Simulation summary

Nb$_5$S$_4$ (space group I4/m)
functional: r²SCAN
mean density of states in a window of roughly ±0.4 eV centred on E$_F$: 0.474 states/eV per atom

Ba$_3$Hf$_2$VO$_9$ (space group P-3m1), neutral vanadium-on-hafnium antisite defect, supercell size: 30 atoms
functional: r²SCAN
remark: doubtful: the run may have ended in a false, metastable or unconverged electronic or spin state
mean density of states in a window of roughly ±0.4 eV centred on E$_F$: 0.219 states/eV per atom
spin polarization near the Fermi level: 99.86 %
largest single-site spin moment (m$_{max}$): 1.044 Bohr magnetons

ZrTaCr$_2$O$_8$ (space group Cmmm), sulfur replacing oxygen (next to 2 Cr and 1 Ta), 1 in every 16 substituted
functional: r²SCAN
a-axis lattice constant: 6.527 Å
lattice parameter b: 6.798 Å
c-axis lattice parameter: 6.217 Å
average nearest-neighbor distance at the 3-coordinate dopant site: 2.298 Å
relative change in volume per atom: 4.691 %

Au$_3$Ag$_2$In (space group P2/m)
functional: r²SCAN
formation enthalpy: -0.11 eV/atom